Simulation summary

[derived from HSE06, and from the study of self-trapping (r2SCAN+rVV10, with the carrier's self-interaction removed), with any spin-orbit correction] thortveitite-type indium disilicate: calculated band gap (including any spin-orbit correction) minus the self-trapped hole level depth = 2.51 eV
[derived from HSE06, and from the study of self-trapping (r2SCAN+rVV10, with the carrier's self-interaction removed), with any spin-orbit correction] MgCd3(CO3)4 in R-3: calculated band gap (including any spin-orbit correction) minus the self-trapped hole level depth = 3.73 eV
[derived from HSE06, and from the study of self-trapping (r2SCAN+rVV10, with the carrier's self-interaction removed), with any spin-orbit correction] ZnBa2O3 in C2/c, monoclinic: calculated band gap (including any spin-orbit correction) minus the self-trapped hole level depth = 3.65 eV
[derived from HSE06, and from the study of self-trapping (r2SCAN, with the carrier's self-interaction removed), with any spin-orbit correction] Pb2SiO6 in C2/c, monoclinic: calculated band gap (including any spin-orbit correction) minus the self-trapped hole level depth = 0.16 eV
[derived from HSE06, and from the study of self-trapping (r2SCAN, with the carrier's self-interaction removed), with any spin-orbit correction] α-TiY2O5: calculated band gap (including any spin-orbit correction) minus the self-trapped hole level depth = 3.34 eV
[derived from HSE06, and from the study of self-trapping (r2SCAN, with the carrier's self-interaction removed), with any spin-orbit correction] Al3Ca3N5 in P-1, triclinic: calculated band gap (including any spin-orbit correction) minus the self-trapped hole level depth = 3.04 eV
[derived from HSE06, and from the study of self-trapping (r2SCAN, with the carrier's self-interaction removed), with any spin-orbit correction] spinel Al5MgO7N in R3m, rhombohedral: calculated band gap (including any spin-orbit correction) minus the self-trapped hole level depth = 3.53 eV
[derived from HSE06, and from the study of self-trapping (r2SCAN, with the carrier's self-interaction removed), with any spin-orbit correction] alpha-rubidium azide: calculated band gap (including any spin-orbit correction) minus the self-trapped hole level depth = 4.17 eV